First-principles data

We ran PBEsol on the (10-10) surface of RhCo3Pt2 (P-3m1) (9.2 Å film) and found that its density of electronic states g(E) within roughly 0.2 eV on either side of the Fermi level is 1.194 states/eV per atom, its DOS spin polarization near EF is -54.30 % and its maximum local spin moment is 2.040 Bohr magnetons.
When the (110) surface of TaAu2Cu (P4/mmm) (4.1 Å film) is calculated with BLYP, the density of electronic states g(E) within roughly 0.2 eV on either side of the Fermi level is 0.782 states/eV per atom.
We ran PBEsol on Ca₄RhAg₃ (R3̄m, No. 166) and found that its density of electronic states g(E) within roughly 0.2 eV on either side of the Fermi level is 0.488 states/eV per atom, its Voigt–Reuss–Hill shear modulus is 22.39 GPa, its isotropic Young's modulus in the Voigt–Reuss–Hill (VRH) scheme is 58.30 GPa, its elastic tensor component C11 is 80.72 GPa, its elastic tensor component C12 is 36.15 GPa and its elastic tensor component C13 is 30.44 GPa.
When the (112̄0) Sc₄PtNi₃ surface (R3̄m, No. 166) (4.5 Å film) is calculated with r2SCAN (remark: doubtful), the density of electronic states g(E) within roughly 0.2 eV on either side of the Fermi level is 0.796 states/eV per atom.
We ran r2SCAN on the (100) surface of YNbSi (P4/nmm) (5.9 Å film) and found that its density of electronic states g(E) within roughly 0.2 eV on either side of the Fermi level is 1.125 states/eV per atom.
When Ru₂Rh (P3̄m1, No. 164) is calculated with PBEsol, the density of electronic states g(E) within roughly 0.2 eV on either side of the Fermi level is 0.975 states/eV per atom.
When a sheet of PdTaF6 (C2/m) (2 layers) is calculated with LDA (remark: doubtful: the average over energy may be far from the value at the Fermi level itself, and can even change the other way), the density of electronic states g(E) within roughly 0.2 eV on either side of the Fermi level is 0.644 states/eV per atom.
We ran PBEsol on the (010) HfTiSi surface (Pnma, No. 62) (9.1 Å film) and found that its density of electronic states g(E) within roughly 0.2 eV on either side of the Fermi level is 0.980 states/eV per atom.
We ran LDA on Sc₅ZrIn₄ (P4/mmm, No. 123) and found that its density of electronic states g(E) within roughly 0.2 eV on either side of the Fermi level is 0.851 states/eV per atom.
We ran PBEsol on the (001) Ir₂Co₅ surface (C2/m, No. 12) (16.8 Å film) (remark: doubtful: two programs disagree under PBEsol) and found that its density of electronic states g(E) within roughly 0.2 eV on either side of the Fermi level is 1.723 states/eV per atom.
We ran PBEsol on the (10-11) surface of Ta2N (P-31m) (10.0 Å film) and found that its density of electronic states g(E) within roughly 0.2 eV on either side of the Fermi level is 0.630 states/eV per atom.
When MgRhSb (F-43m) is calculated with r2SCAN+SOC, the density of electronic states g(E) within roughly 0.2 eV on either side of the Fermi level is 0.560 states/eV per atom and the average band velocity magnitude at EF is 7.413 10⁵ m/s.